compound & symmetry & system & method & remark & defect formation energy with EF halfway between the VBM and CBM [eV] \\
\hline
Hf₃O₃N₂ & Cm & aluminum dopant on a hafnium site, Wyckoff position 2a at (0, 0, 0), chemical potentials most favourable to the defect & r2SCAN with HSE06 band edges & further charges may be stable & 1.60 \\
rhombohedral perovskite LaAlO₃ & - & antisite lanthanum on the aluminum sublattice, defect formation energy minimized over growth conditions & r2SCAN with HSE06 band edges & - & 5.56 \\
ordered Ba₀.₇₅Sr₀.₂₅O & Cmmm & vanadium dopant on a strontium site, defect formation energy minimized over growth conditions & r2SCAN with HSE06 band edges & further charges may be stable & -1.42 \\
Ti₃O₃N₂ & Cmcm & antisite oxygen on the nitrogen sublattice, atomic chemical potentials pinned by the products of host decomposition & r2SCAN with HSE06 band edges & further charges may be stable & -0.80 \\
ordered Hf₀.₈₇₅Zr₀.₁₂₅O₂ & P1 & niobium dopant on a hafnium site, Wyckoff position 1a at (0.02, 0.02, 0.5), chemical potentials most favourable to the defect & r2SCAN with HSE06 band edges & - & -0.48 \\
Al₅C₃N & P6₃mc & antisite nitrogen on the carbon sublattice, Wyckoff position 2a at (0, 0, 0.1), chemical potentials most favourable to the defect & r2SCAN with HSE06 band edges & further charges may be stable & -0.32 \\
bixbyite In₂O₃ & Ia3̄ & selenium dopant on an oxygen site, defect formation energy minimized over growth conditions & r2SCAN with HSE06 band edges & further charges may be stable & 1.81 \\
BaSiN₂ & Cmce & interstitial barium, defect formation energy minimized over growth conditions & r2SCAN with HSE06 band edges & further charges may be stable & 6.22 \\